Computed values

Cu₂HgSSe₃Si(010) surface in Cm, monoclinic, slab thickness = 12.0 Å by DFT-PBEsol → calculated smallest direct gap 0.667 eV
AsCdCs, (100)-oriented film, ca. 9 Å thick, in the ordered crystal's own setting, outermost As sites occupied by Sb by DFT-HSE06 → calculated smallest direct gap 0.931 eV
InGaAl2P4 in I-42m, (100) surface, 8.4 Å film by HSE12 → calculated smallest direct gap 1.998 eV
FGaS in R3m, rhombohedral, free-standing 2D crystal, 2-layer stack by DFT-r2SCAN → calculated smallest direct gap 0.839 eV
Br₃CsIn(110) surface in Fm-3m, cubic, slab thickness = 8.0 Å by DFT-HSE06 → calculated smallest direct gap 2.954 eV
Ag₂O₂Pd in C2/m, monoclinic by DFT-PBEsol → calculated smallest direct gap 0.795 eV
BeMgO₄Zn₂(100) surface in I-42m, tetragonal, slab thickness = 6.6 Å by DFT-HSE06 → calculated smallest direct gap 1.901 eV
SiSbSe3 in R-3 by r²SCAN+D3(BJ)-ATM+SOC → calculated smallest direct gap 0.708 eV